DFT results

formula; symmetry; system; method; remark; result
Cu2O(100) with 5.6 bridging OH per nm² (a model of copper's native oxide); -; reaction O-H* + MoCl5 → O-MoCl4* + HCl, 1.43 nm² cell, gas at 10 Pa; transition-state theory on r²SCAN+rVV10; "this method missed its lab check on sticking probabilities; a lower path may exist"; "base-10 logarithm of the reverse rate coefficient in s⁻¹ at 250 °C 8.0; log10 of the reactive uptake coefficient at 250 °C 0.0"
tetragonal MoSi2; No. 139; randomly placed B atoms on Si sites, 5.8 defects per 100 lattice sites, i.e. 9% of the Si sublattice; PBEsol; -; "ρ 6.37 g/cm^3; volume change relative to the perfect crystal with the same number of lattice sites (uncertainty at least 0.5 percentage points) -2.4 %"
amorphous In-Ga-Zn oxide (In:Ga:Zn = 10:1:1); -; "O atom (bonded to 4 In; 2.66 Å from the defect) (the lower in coupling of 2 such) at an O vacancy holding one H (charge -1; as H on metal; the missing O was bonded to 4 In; nearest metals In at 1.7 Å, In at 1.9 Å, In at 2.2 Å, In at 3.1 Å and In at 3.7 Å)"; r²SCAN; "such values missed their lab check; a learned potential made the glass; it may ionize in a larger cell; metals trap two of the electrons, and in HSE06 such forms are almost never as stable as charge +1; the sign means little, as η is near 1"; "¹⁷O NMR quadrupolar coupling parameter C_Q 1.87 MHz; η (EFG) 0.96"
MoO3 (amorphous, OH: 4.1 nm⁻², Mo native oxide model) vs HfO2 (amorphous, OH: 6.7 nm⁻²); -; "initial uptake of tetrakis(dimethylamido)hafnium after the inhibitor trimethoxy(propyl)silane (100 Pa; a layer with a one-molecule gap in each cell wherever it stays), 10 Pa precursor partial pressure"; transition-state theory on r²SCAN+rVV10 (no better than guessing on published processes); "this method missed its lab check on sticking probabilities; first steps on ideal surfaces, not a film's selectivity; one patch of a glass that a learned potential made; the limits are for a further step that takes 1 s or no time; this approach missed its lab check on selectivity; uptake on oxidised Mo is rough"; "lower limit of log10 of the uptake rate on oxidized Mo over that on HfO2 at 150 °C 4.1; upper estimate of the log10 relative uptake rate, surface-oxidized Mo versus HfO2, at 150 °C 11.6"
an adlayer of atomic Cl on Al/Rh-terminated RhAl(110); -; 1.01 nm² cell; rev-vdW-DF2; "not checked against measurements; the surface itself rearranges"; mean formation energy per adsorbate at 9.9 per nm², against Cl2(g) -1.71 eV
homogeneous gas-phase protolytic reaction between MoO2I2 and N2H4 producing MoO2(NH2NH)I and HI; -; -; PW6B95-D3(BJ)//ωB97X-D3(BJ); the same calculation in ωB97M-V missed its lab check on activation energies; H(TS) − ΣH(isolated starting reactants) at 298 K for step 2 of 2 on the singlet path 5.4 kJ/mol
bare C54-TiSi2(001); -; "reaction BuSH → SBu* + H* (by S-H scission; BuSH = butanethiol), 1.57 nm² cell"; rev-vdW-DF2//r²SCAN+rVV10; "not checked against measurements; the slab has a lower form"; energy of the adsorbed products relative to the separated reactants -2.13 eV
CuI(a) → Cu(a) + I(a) dissociation step on the Al-terminated (001) facet of θ-CuAl2; -; -; r²SCAN+rVV10//rev-vdW-DF2; "the same calculation in rev-vdW-DF2 missed its lab check; the saddle has no imaginary mode on a rigid slab; the surface itself rearranges"; "transition-state energy relative to the adsorbed reactant 0.12 eV; apparent activation energy relative to the gas-phase reactant -3.39 eV"
the aqueous cleavage of the Ge-O bond of GeF3-OSiH3 (a cluster model of SiGe's oxide) by HCl; -; 3 further explicit waters, etchant at 1 mol/L, its parts already together, associative path; r²SCAN-D4/SMD//B3LYP-D4; this method missed its lab check; "Δ‡G at 25 °C (greatest increase from the reactants or any preceding local minimum) 35.1 kJ/mol; log10 of the Eyring rate constant per bond (s⁻¹) at 25 °C and 1 M preassociated etchant 6.6"
solid Rh(C15H21Si) (C15H21Si has SMILES CC1=C(C)C(C[Si](C)(C)c2ccc[cH-]2)=C1C); -; molecular crystal, space group P-1, 4 formula units per primitive cell, hypothetical packing copied from the Co analogue; PBE0-D4//rev-vdW-DF2; the same calculation in rev-vdW-DF2 missed its lab check on differences between like compounds; "E_sub (no ZPE or thermal corrections) 98.2 kJ/mol; molar enthalpy of sublimation at T = 298 K, taken as the electronic sublimation energy minus 2RT 93.2 kJ/mol; D4 contribution to ΔE_sub (static) 106.9 kJ/mol"
Si2Cl6 on amorphous HfO2 with 6.7 OH/nm²; -; coverage 0.84 per nm², reacted: split into Si2Cl5 (on O) and Cl (unbound), 1 Si-Cl bond opened; ωB97M-V//r²SCAN+rVV10; "not checked against measurements; one small patch, and a learned potential made the glass; other products may be lower"; reactive chemisorption energy, gas-phase reference (negative = exothermic) -2.28 eV
the gas-phase silylation Zn(CH3)2 + Si2H6 → Zn(SiH3)(CH3) + SiH3CH3; -; -; ωB97X-D3(BJ); -; "entropy of reaction at 298 K and 1 bar -0.2 J/(mol K); zero-point vibrational energy contribution to the heat of reaction 3.0 kJ/mol"
GaN (P63mc) with O on 6.25% of the N sites (2.7×10²¹ cm⁻³); -; periodic array of neutral dopants, at the undoped r2SCAN lattice, no spin-orbit coupling; r²SCAN; not checked against measurements; "relative band velocity at E_F (doped/undoped, with the dopant-array band-folding correction) 1.04; spectral weight of the band crossing E_F after unfolding 81 %; O character of the band at the Fermi surface 9.0 %; Fermi-surface band character from the original atom on the dopant site, before substitution 4.1 %"
reaction ZnH(NH2)(g) → ZnH(g) + NH2(g); -; -; ωB97M-V//ωB97X-D3(BJ); not checked against measurements; 0 K bond dissociation energy 3.63 eV
RuCl2(CO)3(a) + AlH2(a) → RuCl(CO)3(a) + AlH2Cl(a) on a Ru(0001) surface; -; -; harmonic transition-state theory on RPBE//rev-vdW-DF2; the barrier may be too low, as DFT didn't follow the whole path; "log10 of the forward reaction rate per site in s⁻¹ at unit coverages and 200 °C 10.4; log10 of the forward reaction rate per site in s⁻¹ at unit coverages and 300 °C 10.8; log10 of the forward reaction rate per site in s⁻¹ at unit coverages and 400 °C 11.0; base-10 logarithm of the per-site reverse rate constant in s⁻¹ at 300 °C and unit coverages 0.8"
amorphous In-Ga oxide (In:Ga = 3:1); -; "O atom (bonded to 4 In; 3.89 Å from the defect) at an O vacancy (charge +2; the missing O was bonded to 3 In; nearest metals In at 2.3 Å, In at 2.4 Å, In at 2.5 Å, In at 2.8 Å and Ga at 3.7 Å)"; r²SCAN; "such values missed their lab check; a learned potential made the glass; the sign means little, as η is near 1"; "¹⁷O NMR quadrupolar coupling parameter C_Q 2.03 MHz; η (EFG) 0.99"
one Pb atom on unsupported monolayer h-BN with a di-vacancy defect; -; -; RPBE on r²SCAN+rVV10 geometries; the same calculation in r2SCAN+rVV10 missed its lab check; "binding energy at the most stable site, relative to the free atom (positive = bound) 5.32 eV; energy at the top of the pass-through barrier, relative to the atom far from the sheet -2.58 eV; most favorable site energy, adatom on the perfect sheet as reference -5.31 eV; energy change from an adatom on the pristine sheet to the transition state for crossing the sheet -2.56 eV"
[HCl···Si(NH2)(OSiH3)3]‡ transition state on the gas-phase pathway to NH3 + SiCl(OSiH3)3; -; "singlet path; second reactant: a molecular model of an amino group on oxide; surface modeled: silicon oxynitride"; ωB97X-D3(BJ); -; "Si-Cl distance (forming bond) 2.67 Å; Mayer bond order (MBO) of the Si–Cl bond being formed 0.41"
MoPt2-type WPt2; -; r²SCAN geometry, a < b < c setting; HSE06; -; specific Sharvin conductance, (111) plane 0.983 ×10¹⁵ S/m²
reaction Ta(N(CH3)2)2(NH)* → Ta(HN(CH3)2)(N(CH3)2)N* on N-terminated ε-TaN(10-11); -; -; rev-vdW-DF2; this method puts whole depositions too far uphill; reaction energy at infinite separation of the adsorbed species 0.51 eV
exit-channel complex of the gas-phase WOCl4 + AlH(CH3)2 → WH(O)Cl3 + Al(CH3)2Cl ligand exchange; -; multiplicity = 1; PBE0-D3(BJ)//ωB97X-D3(BJ); not checked against measurements; 298 K enthalpy referenced to the isolated reactants -162.7 kJ/mol
PF5 on hydroxylated α-Al2O3(0001) with 15.3 bridging OH per nm²; -; 0.73 intact molecules per nm²; r²SCAN+rVV10; "at best metastable, as a reacted form is lower in r2SCAN+rVV10; a bond of the surface opens"; "adsorbate charge state from Bader charge analysis (net charge, electron gain negative) -0.14 e; E_vac(after adsorption) − E_vac(before adsorption) 1.24 eV"
amorphous In-Ga-Zn oxide (In:Ga:Zn = 4:2:3); -; O atom (bonded to 2 In and 1 Ga at 1.88 to 2.17 Å), defect-free, quenched sample 4; r²SCAN with semicore states; "such values missed their lab check; a learned potential made the glass"; ¹⁷O NMR quadrupolar coupling parameter C_Q 4.07 MHz
gas-phase electron-impact dissociative ionization VCl4 + e⁻ → Cl⁺ + VCl3 + 2e⁻; -; -; PBE0-D3(BJ)//ωB97X-D3(BJ); not checked against measurements; minimum energy thermochemically required for the reaction at 0 K 16.00 eV